| formula | space group | system | functional | remark | result |
|---|---|---|---|---|---|
| niobium nickel germanide NbNiGe | I4/mmm, no. 139 | germanium-site antimony, 1 out of 10 | hybrid DFT (HSE06) | - | near-Fermi-level density of states (DOS, window half-width ≈ 0.4 eV) 0.471 states/eV per atom |
| Ir-Sn compound IrSn | P-3m1, no. 164 | tin-site vanadium, 1 out of 18 | DFT (LDA) | doubtful: it includes the strain energy of another functional's geometry | substitution energy E_sub 0.4 eV |
| Ca-Zn-Sn compound CaZn2Sn2 | I4/mmm, no. 139 | - | DFT (PBEsol) | - | mean atomic volume 23 Å³ per atom |
| ordered GaP0.125As0.75Sb0.125 | Pm, no. 6 | neutral gallium vacancy defect (site 3 of 8), pure-element reservoirs, 32-atom supercell | DFT (r2SCAN) | doubtful | E_f 3.4 eV |
| LaPbO2Cl | P21/m, no. 11 | - | hybrid DFT (HSE06) | - | ΔH_f -2.4 eV atom⁻¹ |
| ordered WS0.5Se1.5 | P3m1, no. 156 | neutral antisite selenium on the sulfur sublattice (site 2 of 2), pure-element reservoirs, 48-atom supercell | DFT (LDA) | doubtful: it includes the strain energy of another functional's geometry | E_f 0.5 eV |
| AuAg4 | - | (110) film, about 9 Å thick ({210} on the underlying cubic axes) | BEEF-vdW | - | near-Fermi-level density of states (DOS, window half-width ≈ 0.2 eV) 0.288 states/eV per atom |
| Ga2GeO5 | Pnnm, no. 58 | germanium-site tungsten, 1 out of 4 | optB88-vdW | doubtful: the moment doesn't fit the electron count, so bands are partly filled on this k-mesh | net spin magnetisation per cell 1.848 μ_B; maximum local spin moment 1.270 μ_B |
| CsGdMnSe3 | Cmcm | I substituting for Se (next to 2 Mn), 1 in 18 | PET-OMat-S (machine-learned potential) | not the ground state | substitution energy E_sub 0.9 eV |
| Hg2ZnO3 | Cmc21 | (100) surface, 15.8 Å film | DFT (PBEsol) | - | surface energy γ 0.5 J m⁻² |
| La-Pd-Zn compound La2Pd3Zn6 | P-62m, no. 189 | (10-10) surface, 6.6 Å thick | DFT (PBEsol) | - | vacuum work function 3.5 eV |
| magnesium yttrium copper silicide Mg3Y3CuSi2 | P-62m, no. 189 | (10-10) surface, 12.4 Å thick | DFT (PBEsol) | - | vacuum work function 3.0 eV |
| Fe-Co compound Fe2Co | - | (001) slab, t_film ≈ 12 Å, surface ∥ parent {110}_cubic, outermost Fe → Mn | DFT (PBEsol) | - | vacuum work function 4.8 eV |
| MnPt7Si2 | I4/mmm | (100) surface, 3.9 Å film | DFT (PBEsol) | not the ground state | near-Fermi-level density of states (DOS, window half-width ≈ 0.2 eV) 0.529 states/eV per atom; spin polarization near the Fermi level -4.89 %; maximum local spin moment 3.927 μ_B |
| Sr-Mg-Al compound SrMgAl4 | P6/mmm, no. 191 | (10-10) surface, 12.0 Å thick | r2SCAN+SOC | - | surface energy γ 1.0 J m⁻² |
| Mg2Sn5 | P4/mbm | (100) surface, 5.2 Å film | DFT (r2SCAN) | doubtful: it includes the strain energy of another functional's geometry | surface energy γ 0.5 J m⁻² |
| Al4NP2As | Pmm2 | neutral N vacancy, 32-atom cell | SCAN | - | net spin magnetisation per cell 1 μ_B; maximum local spin moment 0.049 μ_B |
| La-Cu-Zn compound LaCu2Zn2 | I4/mmm, no. 139 | copper-site platinum, 1 out of 10 | r2SCAN+rVV10 | - | near-Fermi-level density of states (DOS, window half-width ≈ 0.4 eV) 0.584 states/eV per atom |
| barium metatitanate (BaTiO3) | C2221, no. 20 | barium-site yttrium (site 1 of 2), 1 out of 6 | r2SCAN+rVV10 | - | net spin magnetisation per cell 0.938 μ_B; maximum local spin moment 0.273 μ_B |
| niobium molybdenum germanide Nb2MoGe6 | C222, no. 21 | (001) surface, 6.7 Å thick | DFT (r2SCAN) | - | surface energy γ 1.8 J m⁻² |
| LaScPtNiZn4 | Amm2, no. 38 | - | mBEEF | - | near-Fermi-level density of states (DOS, window half-width ≈ 0.4 eV) 0.489 states/eV per atom |
| Ca-Au-In-Ga compound CaAuInGa | Cmc21, no. 36 | (110) surface, 8.3 Å thick | MS1 | doubtful | near-Fermi-level density of states (DOS, window half-width ≈ 0.2 eV) 0.416 states/eV per atom |
| Ni-Au-Sn compound NiAu2Sn4 | C2/m, no. 12 | (110) surface, 7.7 Å thick | DFT (r2SCAN) | - | surface energy γ 0.8 J m⁻² |
| Sr6Pt2Pd | - | (10-10) film, about 13 Å thick (on the ordered crystal's own axes), with Ni for the outermost Pt | DFT (PBEsol) | - | vacuum work function 2.7 eV |